DFT results

Within r²SCAN+rVV10//rev-vdW-DF2, solid Fe(C15H19)2 (C15H19 has SMILES CC(C)c1c[c-](C(C)C)c2ccccc12) (molecular crystal, space group P21/c, 4 formula units per primitive cell) (remark: the same calculation in rev-vdW-DF2 missed its lab check on differences between like compounds) is found to have a static sublimation energy (no vibrations) of 152.8 kJ/mol and a sublimation enthalpy at 298 K (estimated as the static energy minus 2RT) of 147.9 kJ/mol. solid C9H19BN2 (SMILES [BH3-]c1n(C(C)C)cc[n+]1C(C)C) (molecular crystal, space group P21/c, 4 formula units per primitive cell) was studied in r²SCAN-D4//rev-vdW-DF2 (remark: the same calculation in rev-vdW-DF2 missed its lab check on differences between like compounds), where its static sublimation energy (no vibrations) equals 106.1 kJ/mol, its sublimation enthalpy at 298 K equals 99.7 kJ/mol and its D4 dispersion part of the static sublimation energy equals 49.0 kJ/mol.